Computed values

Task: estimate the r²SCAN with HSE06 band edges result for V on La's site in rhombohedral LaOF [R-3m].
Answer: classical ΔE$_b$ for nonradiative electron capture at charge +2 0.47 eV

Task: estimate the r²SCAN with HSE06 band edges result for a vanadium-on-zinc substitution in Sr$_2$ZnO$_3$ (strontium zinc oxide) [Pnma].
Answer: classical ΔE$_b$ for nonradiative electron capture at charge +3 0.36 eV and peak photon energy emitted if electron capture by the +3 charge state is radiative 1.27 eV